Simulation summary

With r2SCAN meta-GGA, we obtain for one P atom captured by the Ti monovacancy in orthorhombic titanium disilicide (TiSi$_2$) (space group Fddd, No. 70) (P coordination: 7 Si + 4 Ti, one Si relocated (Si site → Ti site)) a minimum P-Si distance of 2.48 angstrom, a minimum P-Ti distance of 2.54 angstrom and a P–vacancy distance (vacancy on the nearest ideal Si site) of 0.19 angstrom.